{"compound": "rhombohedral strontium lead oxide Sr4PbO6", "space_group": "R-3c", "method": "r2SCAN shifted to the HSE06 gap", "onset of direct absorption at 1 per μm [eV]": 3.79, "theoretical onset above band gap [eV]": 0.34, "onset of direct absorption at 10 per μm [eV]": 4.28, "direct absorption at 589 nm [per μm]": 0.00, "efficiency of an ideal solar cell 0.5 μm thick by direct absorption [%]": 0.4}
{"compound": "triclinic Ca2YFe4SbO12", "space_group": "P-1", "method": "r2SCAN+U", "theoretical band gap [eV]": 2.37}
{"compound": "orthorhombic CrCmO3", "space_group": "Pnma", "method": "r2SCAN+U shifted to the HSE06 gap", "refractive index at long wavelengths": 2.22, "electronic permittivity": 4.94, "refractive index at 589 nm": 2.27, "birefringence at long wavelengths": 0.020, "birefringence at 589 nm": 0.022, "Abbe number": 33}
{"compound": "hexagonal molybdenum selenide Mo9Se11", "space_group": "P63/m", "method": "DFT-r2SCAN", "states at the Fermi level per eV per atom of its element (Mo 4d)": 0.63, "states at the Fermi level per eV per atom of its element (Se 4p)": 0.27}
{"compound": "NaLiNpBr6", "space_group": "P-31c", "method": "r2SCAN+U", "magnetisation [T]": 0.13}
{"compound": "orthorhombic calcium lanthanum germanide Ca2LaGe4", "space_group": "Immm", "method": "DFT-r2SCAN", "field gradient Vzz (Ca) [×10²¹ V/m²]": -0.49, "field gradient's asymmetry (Ca)": 0.76, "quadrupole coupling size (Ca) [MHz]": 0.482, "highest NQR line (Ca) [MHz]": 0.097, "field gradient Vzz (La) [×10²¹ V/m²]": -6.80, "field gradient's asymmetry (La)": 0.14}
{"compound": "rhombohedral cesium mercury uranium iodide CsHg2UI6", "space_group": "R-3", "method": "r2SCAN+U", "magnetic moment [μB/atom]": 0.00}
{"compound": "Na2CeTiSe4", "space_group": "P2/m", "method": "DFT-r2SCAN", "electron mass (at 15° from a) [m_e]": 1.3, "electron mass (along b) [m_e]": 2.3, "electron mass (at 15° from the normal to the ab plane) [m_e]": 3.4}
{"compound": "tetragonal scandium zirconium oxide Sc2Zr8O19", "space_group": "P-4m2", "method": "r2SCAN shifted to the HSE06 gap", "refractive index at long wavelengths": 2.15, "electronic permittivity": 4.62, "refractive index at 589 nm": 2.19, "birefringence at long wavelengths": 0.064, "birefringence at 589 nm": 0.069, "Abbe number": 38}
{"compound": "monoclinic Na3LiNiRuO6", "space_group": "C2", "method": "r2SCAN+U shifted to the HSE06 gap", "refractive index at 589 nm (at 7° from c)": 2.17, "refractive index at 589 nm (nearly perpendicular to the bc plane)": 2.75, "refractive index at 589 nm (along b)": 2.77}
{"compound": "Na8As2Se", "space_group": "C2/m", "method": "r2SCAN+rVV10 shifted to the HSE06 gap", "refractive index at long wavelengths": 2.55, "electronic permittivity": 6.48, "refractive index at 589 nm": 2.82, "birefringence at long wavelengths": 0.079, "birefringence at 589 nm": 0.255, "onset of direct absorption at 1 per μm [eV]": 1.10}
{"compound": "rhombohedral Sc4NiPt2 intermetallic", "space_group": "R-3m", "method": "DFT-r2SCAN", "unscreened plasma energy of free electrons [eV]": 3.46, "least unscreened plasma energy over polarisations [eV]": 3.20, "lowest plasmon [eV]": 12.16, "plasmonic quality −ε1/ε2 at 633 nm": 0.42, "sunlight absorbed by an opaque piece [%]": 47, "daylight through a 10 nm film [%]": 46}